gaseous WO2S, name: dioxosulfidotungsten by binary-encounter-Bethe (BEB) theory on G0W0 levels//ωB97X-D3(BJ) (remark: not checked against measurements) → electron-impact ionization rate coefficient (Maxwellian electrons, kT = 2 eV) 3.2e-16 m³/s, electron-impact ionization rate coefficient (Maxwellian electrons, kT = 3 eV) 2.7e-15 m³/s, electron-impact ionization rate coefficient (Maxwellian electrons, kT = 5 eV) 1.7e-14 m³/s, electron-impact ionization rate coefficient (Maxwellian electrons, kT = 10 eV) 8.5e-14 m³/s
Ag at the coincidence interface of Ru(0001) with bcc Ta(110), substituting on the most compressed Ru site, one solute atom per 0.76 nm², matched at 6:5 surface cells, rotated by 19.5°, Ta strained by 0.2% and -1.8% by r2SCAN (remark: not checked against measurements; an idealized interface, with no sites tried inside the Ta) → segregation energy from a substitutional site in bulk Ru (negative if bound) -0.12 eV